{"compound": "triclinic Li₂Rb₂S₄Zr", "space_group": "No. 1", "method": "mBEEF", "remark": "doubtful: it includes the strain energy of another functional's geometry", "energy relative to the C222 order with 100% unlike pairs [meV/atom]": 114.2}
{"compound": "monoclinic Cs₂Cu₂HfSe₄", "space_group": "No. 5", "method": "WC", "remark": "doubtful: it includes the strain energy of another functional's geometry", "energy relative to the C222 order with 100% unlike pairs [meV/atom]": 141.7}
{"compound": "K2Ag2TiS4", "space_group": "P2", "system": "C222 order with 50% unlike pairs", "method": "MACE-MPA-0 (machine-learned potential)", "energy relative to the C222 order with 100% unlike pairs [meV/atom]": 39.58}
{"compound": "triclinic Cs₂Cu₂Te₄Zr", "space_group": "No. 1", "method": "r2SCAN meta-GGA", "energy relative to the C222 order with 100% unlike pairs [meV/atom]": 107.4}